Computed values

r2SCAN+rVV10 gives monoclinic CdKSbTe3 in P21/m a field gradient Vzz (Sb) of -8.02 ×10²¹ V/m², a field gradient's asymmetry (Sb) of 0.06, a quadrupole coupling size (Sb) of 105 MHz and a highest NQR line (Sb) of 31.6 MHz.
r2SCAN+rVV10 gives tetragonal Br4PtRb2 in I4/mmm a field gradient Vzz (Rb) of -1.43 ×10²¹ V/m², a field gradient's asymmetry (Rb) of 0.00, a quadrupole coupling size (Rb) of 4.61 MHz, a highest NQR line (Rb) of 2.30 MHz, a field gradient Vzz (Br) of 40.5 ×10²¹ V/m² and a field gradient's asymmetry (Br) of 0.16.
DFT-r2SCAN gives cubic ordered Ba0.5Ca0.5Sn2 in F-43m a field gradient Vzz (Ba) of 0.00 ×10²¹ V/m², a field gradient Vzz (Ca) of 0.00 ×10²¹ V/m², a field gradient Vzz (Sn) of 10.1 ×10²¹ V/m² and a field gradient's asymmetry (Sn) of 0.00.
DFT-r2SCAN gives Sr3PdCu in P21/m a field gradient Vzz (Pd) of -5.10 ×10²¹ V/m², a field gradient's asymmetry (Pd) of 0.85, a quadrupole coupling size (Pd) of 81.4 MHz, a highest NQR line (Pd) of 22.1 MHz, a field gradient Vzz (Cu) of -3.57 ×10²¹ V/m² and a field gradient's asymmetry (Cu) of 0.28.